First-principles data

With r2SCAN+SOC, we obtain for the intermetallic Ba₃MgAg₂ (1 1 0) surface (P4/mmm) (8.6 Å film) a work function of 2.4 eV.

With HSE06 hybrid DFT, we obtain for a (010) surface slab of intermetallic TaRu (about 10 Å thick) a density of states N(E) averaged over approximately E_F ± 0.2 eV of 0.488 states/eV per atom.